Computed values

Task: estimate the r2SCAN+SOC result for Be substituting for Ru in RuB2 (space group Pmmn) (1 in 8).
Answer: substitutional energy 2.37 eV

Q: What does r2SCAN give for a neutral Ge vacancy (site 4 of 5) in Ge5Si7C4 (space group P1) (32-atom cell, from the pure elements) (remark: doubtful: a label or description may not fit the structure that was computed)?
A: The E_form is 0.30 eV.

Q: What does vdW-DF3-opt2 give for the (100) surface of CsAlH2 (space group Cmcm) (5.9 Å film)?
A: The ionization potential is 1.94 eV.

Task: estimate the HSE06+D3(BJ) result for orthorhombic Br4ICl3 (space group Imm2).
Answer: calculated E_g 2.36 eV

Task: estimate the r2SCAN result for a silver dopant on a gallium site (Ag_Ga) in tetragonal Ga2Se2Te (space group I4_1md) (1 in 12).
Answer: substitutional energy 2.62 eV

Task: estimate the HISS result for tetragonal Fe2Al intermetallic (space group I4_1/amd).
Answer: calculated E_g 0.00 eV

Q: What does HSE06 give for trigonal Sc3Pd2Ni intermetallic (space group P-3m1) (remark: doubtful: it includes the strain energy of another functional's geometry)?
A: The enthalpy of formation is -0.86 eV per atom.

Q: What does PBEsol give for orthorhombic Ca3Cu2O5 (calcium copper oxide) (space group Immm)?
A: The density of states within about 0.2 eV of the Fermi energy is 0.228 states/eV per atom, the Hill-averaged shear modulus G_H is 68.95 GPa, the Young's modulus (Voigt–Reuss–Hill average) is 175.2 GPa, the Poisson's ratio (Voigt–Reuss–Hill average) is 0.270, the longitudinal sound velocity v_l (polycrystalline) is 6.928 km/s and the aggregate shear-wave velocity V_S is 3.888 km/s.

Task: estimate the HSE06 result for a neutral tin vacancy defect (Vac_Sn) in orthorhombic Cu2PdSn intermetallic (space group Pmn2_1) (32-atom cell, from the pure elements) (remark: doubtful: it includes the strain energy of another functional's geometry).
Answer: E_form 1.94 eV

Q: What does HSE12s give for the (11-20) surface plane of trigonal InSnBi intermetallic (space group P3m1) (3.4 Å film)?
A: The work function φ is 4.15 eV.

Task: estimate the OFR2 result for a gold dopant on a hafnium site (Au_Hf) (15-fold site) in hexagonal Hf5Ge3 (hafnium germanide) (space group P6_3/mcm) (1 in 20) (remark: doubtful: it includes the strain energy of another functional's geometry).
Answer: substitutional energy 1.47 eV

Q: What does EAM (force field) give for orthorhombic Ti3AuAl2 intermetallic (space group Cmmm)?
A: The compression modulus is 79 GPa.

Task: estimate the MACE-MPA-0 (machine-learned potential) result for K2Hf2Br5Cl (space group Amm2).
Answer: largest normal-mode wavenumber at the simulation cell's Brillouin-zone center 183.8 cm⁻¹

Q: What does r2SCAN give for Zr2Ni2Au (space group P4/mbm)?
A: The a is 6.999 angstrom and the unit-cell parameter c is 3.315 angstrom.

Q: What does PBEsol+SOC give for rhombohedral Ba3NiO4 (barium nickel oxide) (space group R-3c)?
A: The maximum spin magnetic moment on a single atom is 1.249 μ_B and the largest absolute orbital contribution to an atom's magnetic moment is 0.042 μ_B.

Q: What does r2SCAN give for the (1 0 0) surface plane of orthorhombic ScAlGe (scandium aluminum germanide) (space group Cmcm) (9.8 Å film)?
A: The surface energy is 1.32 J/m².

Q: What does PET-OMat-S+D3(BJ) (machine-learned potential) give for orthorhombic CsNaPtAs2 (cesium sodium platinum arsenide) (space group Cmcm) (remark: doubtful: it relaxed to a cell whose proportions differ from the given one's by over 8%; without LO-TO splitting)?
A: The highest phonon wavenumber at q = 0 (without LO–TO splitting) is 271 cm⁻¹.

Q: What does HSE06 give for the (1 0 1) surface plane of tetragonal Zr4AlAs (zirconium aluminum arsenide) (space group P4/mcc) (6.3 Å film)?
A: The density of states within about 0.2 eV of the Fermi energy is 0.609 states/eV per atom.

Q: What does PBEsol give for a fluorine dopant on an oxygen site (F_O) (site 2 of 2) in rhombohedral LiBiZr2O6 (lithium bismuth zirconium oxide) (space group R3) (8.33% F) (remark: doubtful)?
A: The total spin magnetic moment of the cell is 0.490 μ_B and the maximum spin magnetic moment on a single atom is 0.093 μ_B.

Q: What does PBEsol give for P substituting for S in AgHgSBr (space group Pmma) (1 in 8) (remark: doubtful)?
A: The substitutional energy is 1.20 eV.

Task: estimate the PBEsol+DMFT result for Mn3Cu3Se8 (space group R-3m).
Answer: maximum PM-phase persistent d-shell moment 3.376 μ_B and maximum instantaneous local moment of a d shell 3.587 μ_B

Task: estimate the PBEsol result for a manganese dopant on a vanadium site (Mn_V) in trigonal V2PdAuS4 (vanadium palladium gold sulfide) (space group P-3m1) (1 in 8).
Answer: density of states within about 0.4 eV of the Fermi energy 0.406 states/eV per atom

Task: estimate the GAM result for a cadmium dopant on a ruthenium site (Cd_Ru) in rutile RuO2 (25% Cd) (remark: doubtful: the average over energy may be far from the value at the Fermi level itself, and can even change the other way).
Answer: density of states within about 0.4 eV of the Fermi energy 0.652 states/eV per atom

Q: What does HSEsol give for the (100) surface of Mn3Co4Ga (space group I4/mmm) (6.0 Å film) (remark: doubtful: it includes the strain energy of another functional's geometry)?
A: The surface energy is 1.63 J/m².